Simulation summary

At the r2SCAN-D4/SMD//B3LYP-D4 level, the silicon nitride wet-etch step in which water, aided by NH3, cleaves the Si-N bond of the model cluster Si(NH2)2(OH)-N(SiH3)2 in aqueous solution (3 extra explicit H2O, [etchant] = 1 M, associative pathway) (remark: this method missed its lab check; probably overstates the barrier, as another protonated group would leave first; ωB97M-V's Si-N barriers are far below those from measured etch rates) shows an effective activation Gibbs energy at 25 °C (maximum rise above the lowest preceding minimum, reactants and off-path minima included) of 77.4 kJ/mol and a base-10 logarithm of the per-bond Eyring rate in s⁻¹ at 25 °C and an etchant concentration of 1 mol L⁻¹ of -0.8.